Calculated properties

Ga2SiSe [I-42d, no. 122], (110) slab, thickness t = 10.0 Å by LDA => electron affinity 4.45 eV
SiAsS [P-1, no. 2], 2D form, 4-layer-thick film by HSE06+D3 (remark: doubtful: the cell may not be fully relaxed) => electron affinity 3.66 eV
Ga3PAs2, film, in (010) orientation,, film thickness ca. 10 Å, Miller–Bravais indices {10-10} in the hexagonal parent, Sb substitution at the outermost As positions by PBEsol => electron affinity 3.91 eV
Ag2SnS2Te [Cmc2_1, no. 36], (100) slab, thickness t = 18.4 Å by HSE06 => electron affinity 4.15 eV
MgBe2N2 [P-3m1, no. 164], (10-11) slab, thickness t = 9.1 Å by PBEsol => electron affinity 1.28 eV
GdTlSe2 [R-3m, no. 166], (11-20) slab, thickness t = 8.3 Å by HSE06 => electron affinity 2.71 eV
Al4NP3 [R3m, no. 160], (11-20) slab, thickness t = 7.4 Å by BEEF-vdW => electron affinity 4.21 eV
Pb2HgO2Cl2 [C2/m, no. 12], (110) slab, thickness t = 7.3 Å by SCAN+rVV10 => electron affinity 3.82 eV
HgBiAs [P3m1, no. 156], (11-20) slab, thickness t = 4.1 Å by PBEsol => electron affinity 3.84 eV
GaAlSe3 [Cmc2_1, no. 36], 2D form, 1L by r2SCAN+D3(BJ) => electron affinity 3.91 eV
Ag2CdGeSe3Te [Cm, no. 8], (010) slab, thickness t = 4.2 Å by r²SCAN => electron affinity 3.88 eV
RbTiSe2, film, in (001) orientation,, slab thickness of about 8 Å, surface indexed in the ordered cell by PBEsol => electron affinity 3.68 eV
FrPbBi [Imm2, no. 44], (010) slab, thickness t = 10.8 Å by r²SCAN => electron affinity 2.86 eV
zirconium disulfide [R-3m, no. 166], 2D form, 3-layer-thick film by HSE06+D3 => electron affinity 5.18 eV
Cs2NaFeH6 [P-3m1, no. 164], (11-20) slab, thickness t = 9.2 Å by HSE06 => electron affinity 1.60 eV
BaBi2O6 [P-31m, no. 162], (10-11) slab, thickness t = 14.8 Å by PBEsol => electron affinity 5.57 eV
ScCuOS [P4/nmm, no. 129], (100) slab, thickness t = 10.8 Å by LDA (remark: doubtful: the cells may differ in a second way, such as a distortion that only some of them made, so their differences needn't come from the stated change) => electron affinity 2.93 eV
Ga5P3As2 [Imm2, no. 44], (010) slab, thickness t = 9.8 Å by r²SCAN => electron affinity 4.17 eV
Cs4KAu5 [P4/mmm, no. 123], (110) slab, thickness t = 11.7 Å by WC => electron affinity 1.75 eV
CdAl4As4Se [R3m, no. 160], (11-20) slab, thickness t = 8.1 Å by N12-SX => electron affinity 3.75 eV
K2HgCl4 [C2/m], (010) surface, 4.2 Å film by r²SCAN => electron affinity 3.40 eV
Na2Li2SrP2 [R-3m, no. 166], (11-20) slab, thickness t = 11.1 Å by SCAN+rVV10 => electron affinity 2.41 eV
Cu2CdSiS2Se2 [Fmm2, no. 42], (110) slab, thickness t = 13.9 Å by HISS => electron affinity 4.73 eV
WSSe [Pnma, no. 62], 2D form, 2-layer-thick film by rMS-RPBEl => electron affinity 3.53 eV